C56H62Sn2 (P-1) by rVV10 (remark: doubtful) -> hole conductivity effective mass (directional harmonic mean) 0.847 mₑ
YScGa$_2$N$_4$ (R3m) by r2SCAN meta-GGA -> hole conductivity effective mass (directional harmonic mean) 0.621 mₑ
NaLi$_2$IrH$_6$ (P-3m1) by DFT (PBEsol) (remark: doubtful: two programs disagree under PBEsol) -> hole conductivity effective mass (directional harmonic mean) 1.832 mₑ
GeP$_4$S$_7$ (P-3m1) by GLLB-SC -> hole conductivity effective mass (directional harmonic mean) 0.489 mₑ